First-principles data

Within r²SCAN, rhombohedral Lu3AlO6 (R-3) is found to have a modulus of rigidity (G) of 80 GPa and a modulus of elasticity of 209 GPa.
TaNb2O3 (P4/mmm) was studied in GGA-PBEsol, where its modulus of rigidity (G) equals 166 GPa and its modulus of elasticity equals 414 GPa.
Within GGA-PBEsol, cubic MgSeO3·3H2O (P213) is found to have a modulus of rigidity (G) of 13 GPa and a modulus of elasticity of 33 GPa.
Ni2Ga3 (P3m1) was studied in r²SCAN, where its modulus of rigidity (G) equals 66 GPa and its modulus of elasticity equals 170 GPa.
BaCaGeO4 (Pnma) was studied in r²SCAN, where its modulus of rigidity (G) equals 42 GPa and its modulus of elasticity equals 108 GPa.
Within r²SCAN, trigonal ScHf3N4Te2 (P-3m1) is found to have a modulus of rigidity (G) of 62 GPa and a modulus of elasticity of 159 GPa.
Mo2Pd (P21/m) was studied in r²SCAN, where its modulus of rigidity (G) equals 81 GPa and its modulus of elasticity equals 219 GPa.
Within r2SCAN+rVV10, triclinic MgHg10TcSe4S8 (P1) is found to have a modulus of rigidity (G) of 12 GPa and a modulus of elasticity of 34 GPa.
Within r²SCAN, MnFe7Co3Al (Pmm2) is found to have a modulus of rigidity (G) of 93 GPa and a modulus of elasticity of 236 GPa.
BeScAlO4 (Pnma) was studied in r²SCAN, where its modulus of rigidity (G) equals 82 GPa and its modulus of elasticity equals 213 GPa.
RbBa2PO3NF (P21/c) was studied in r²SCAN, where its modulus of rigidity (G) equals 28 GPa and its modulus of elasticity equals 75 GPa.
Within r2SCAN+rVV10, GaSiSe (R-3m) is found to have a modulus of rigidity (G) of 26 GPa and a modulus of elasticity of 64 GPa.
rhombohedral MgSc8In22TcS48 (R3) was studied in r²SCAN, where its modulus of rigidity (G) equals 31 GPa and its modulus of elasticity equals 82 GPa.
rhombohedral KZrO2 (R-3m) was studied in r²SCAN, where its modulus of rigidity (G) equals 68 GPa and its modulus of elasticity equals 169 GPa.
Within r²SCAN, monoclinic RbCu2PaS4 (C2/m) is found to have a modulus of rigidity (G) of 18 GPa and a modulus of elasticity of 46 GPa.
Within r2SCAN+rVV10, monoclinic Sc4Zr9S24 (C2/m) is found to have a modulus of rigidity (G) of 26 GPa and a modulus of elasticity of 64 GPa.
Within r²SCAN, triclinic Pa2GeO6 (P-1) is found to have a modulus of rigidity (G) of 47 GPa and a modulus of elasticity of 120 GPa.
monoclinic Mg3Co2Mn2O8 (C2/m) was studied in r2SCAN+U, where its modulus of rigidity (G) equals 88 GPa and its modulus of elasticity equals 222 GPa.
monoclinic Na4GeNb2TeO12 (C2/m) was studied in r²SCAN, where its modulus of rigidity (G) equals 82 GPa and its modulus of elasticity equals 202 GPa.
orthorhombic CdTe2 (Pnnm) was studied in r2SCAN+rVV10, where its modulus of rigidity (G) equals 12 GPa and its modulus of elasticity equals 33 GPa.
Within r²SCAN, monoclinic Ca3(AsO4)2 (C2/c) is found to have a modulus of rigidity (G) of 43 GPa and a modulus of elasticity of 112 GPa.
Within r²SCAN, orthorhombic Rb2Pt2CuAg (Pmmn) is found to have a modulus of rigidity (G) of 16 GPa and a modulus of elasticity of 42 GPa.
orthorhombic AsON (I212121) was studied in r2SCAN+rVV10, where its modulus of rigidity (G) equals 30 GPa and its modulus of elasticity equals 74 GPa.
Within r²SCAN, rhombohedral LaCdAsO (R-3m) is found to have a modulus of rigidity (G) of 41 GPa and a modulus of elasticity of 106 GPa.